Calculated properties

HSE run on Sr3Ca5Mn3Fe5O24 [#1] finished: calculated single-spin-channel band gap = 2.07 eV
r²SCAN run on La4Re6O19 [#197] finished: fractional change in magnetic moment per fractional change in volume = 3.64, bulk modulus −V(∂P/∂V) = 133 GPa
r²SCAN run on HfRuRhZn [#47] finished: B0 = 201 GPa
r2SCAN+rVV10 run on C5H13N3O3 [P-1] finished: splitting of the top two valence bands = 0.02 eV
r2SCAN+rVV10 run on KMgInAs2 [#12] finished: electron effective mass m* = 0.16 mₑ
r2SCAN+rVV10 run on PS2F [#52] finished: mean Bader basin volume V_Bader of P = 8.3 Å3, mean Bader basin volume V_Bader of S = 28.5 Å3, mean Bader basin volume V_Bader of F = 15.7 Å3
r2SCAN shifted to the HSE06 gap run on TlEuMo2O8 [#126] finished: direct absorption onset at α = 1 μm⁻¹ = 2.94 eV, calculated excess of the optical onset over the energy gap = 0.19 eV, direct absorption onset at α = 10 μm⁻¹ = 3.26 eV, α_dir(589 nm) = 0.00 per μm, ideal PCE at 0.5 μm absorber thickness (direct transitions only) = 4.8 %
r²SCAN run on ordered LaPt2Ga0.5Al0.5 [#164] finished: volume = 20.8 Å3/atom
r²SCAN run on ScPd2Al2 [#12] finished: unscreened Drude plasma frequency ħω_p = 4.08 eV, minimum unscreened ħω_p over polarizations = 3.39 eV, ħω of the lowest plasmon = 12.81 eV, αs (opaque sample) = 46 %, visible transmittance T_vis at a film thickness of 10 nm = 28 %, hyperbolic bandwidth = 0.00 eV
HSE run on Ag2InAsTe4 [#82] finished: calculated smallest direct gap = 1.33 eV, calculated band gap in the presence of spin-orbit coupling = 0.92 eV, calculated lowest direct bandgap including spin-orbit interaction = 1.25 eV
r²SCAN run on RhAuZn6 [#69] finished: formation energy = -0.20 eV atom⁻¹
r²SCAN run on SrGa2(P2O7)2 [#2] finished: electron effective mass m* = 0.51 mₑ
r²SCAN run on Sr2Pd4GaAs3 [#115] finished: 11 component of the elastic stiffness tensor in Voigt notation = 134 GPa, 12 component of the elastic stiffness tensor in Voigt notation = 55.4 GPa, 13 component of the elastic stiffness tensor in Voigt notation = 83.9 GPa, 33 component of the elastic stiffness tensor in Voigt notation = 133 GPa, 44 component of the elastic stiffness tensor in Voigt notation = 37.6 GPa, 66 component of the elastic stiffness tensor in Voigt notation = 23.6 GPa
r2SCAN+U run on MgMoF5 [P21/c] finished: volume = 13.3 Å3/atom
r²SCAN run on CaLa2Ni2Pt7 [R-3m] finished: magnitude of ms(Ni) with SOC = 0.63 μ_B
r²SCAN run on LiY2MnS5 [#36] finished: net magnetic moment μ = 0.00 μB per atom
r²SCAN run on RbK2Pb2F7 [C2/m] finished: formation energy = -2.68 eV atom⁻¹
r²SCAN run on La2Ti2O5Se2 [#12] finished: nearest-neighbour bond length d(Ti–O) = 1.79 Å, nearest-neighbour bond length d(La–O) = 2.54 Å, nearest-neighbour bond length d(La–Se) = 2.98 Å
r2SCAN+rVV10 run on Ag2AlTe3 [Cc] finished: formation energy = -0.23 eV atom⁻¹
r2SCAN+rVV10 run on Sc5Bi4 [#87] finished: average partial charge on scandium by Bader partitioning = 1.36 e, average partial charge on bismuth by Bader partitioning = -1.69 e
r2SCAN+U run on Cu2V3(P5TeO20)(PO4) [#1] finished: oxygen 2p occupation number per atom = 5.0, barycentre of the filled part of the O 2p band referenced to the valence band edge Ev = -4.57 eV, tellurium 5s occupation number per atom = 1.6, barycentre of the filled part of the Te 5s band referenced to the valence band edge Ev = -10.04 eV, tellurium 5p occupation number per atom = 1.7, barycentre of the filled part of the Te 5p band referenced to the valence band edge Ev = -7.13 eV
r²SCAN run on TiNi15Sn4 [#123] finished: hyperbolic bandwidth = 0.00 eV, mean ε2 over 800–2500 nm (interband only, no Drude term) = 64
r2SCAN + SOC run on Cs2Hg2Te2S [C2/m] finished: valence-band spin-orbit splitting ΔSO = 0.44 eV, magnitude of the valence-band spin splitting = 0.00 meV, α (VB spin splitting) = 0.00 eV Å, SOC-induced conduction-band spin splitting = 0.00 meV, spin-splitting strength α in the conduction band = 0.00 eV Å
r2SCAN+U run on Sr2NdCu2GaO7 [#46] finished: formation energy = -2.40 eV atom⁻¹
r²SCAN run on Ti5Pt6Zn [Immm] finished: volume = 15.2 Å3/atom
r²SCAN run on AgRhIO6 [#163] finished: density of states at the Fermi level = 0.31 per eV per atom
r²SCAN run on PdAu4Zn5 [#123] finished: imaginary dielectric function ε2 (interband only) at 0.5 eV = 80, imaginary dielectric function ε2 (interband only) at 0.75 eV = 29, imaginary dielectric function ε2 (interband only) at 1 eV = 11, imaginary dielectric function ε2 (interband only) at 1.25 eV = 6.7, imaginary dielectric function ε2 (interband only) at 1.5 eV = 4.3, imaginary dielectric function ε2 (interband only) at 2 eV = 4.8
r²SCAN run on Ca4PdAu3 [#25] finished: formation energy = -0.82 eV atom⁻¹
r²SCAN run on Ta8N [#136] finished: imaginary dielectric function ε2 (interband only) at 0.5 eV = 78, imaginary dielectric function ε2 (interband only) at 0.75 eV = 39, imaginary dielectric function ε2 (interband only) at 1 eV = 28, imaginary dielectric function ε2 (interband only) at 1.25 eV = 23, imaginary dielectric function ε2 (interband only) at 1.5 eV = 24, imaginary dielectric function ε2 (interband only) at 2 eV = 20
r2SCAN+rVV10 run on C12H12N4 [#14] finished: nearest-neighbour bond length d(C–H) = 1.09 Å, nearest-neighbour bond length d(C–N) = 1.32 Å, dNN(C–C) = 1.38 Å
r²SCAN run on BaPd2F11 [I4/mcm] finished: formation energy = -1.94 eV atom⁻¹
r²SCAN run on Pd4Pt [#166] finished: imaginary dielectric function ε2 (interband only) at 3 eV = 9.4, imaginary dielectric function ε2 (interband only) at 5 eV = 4.7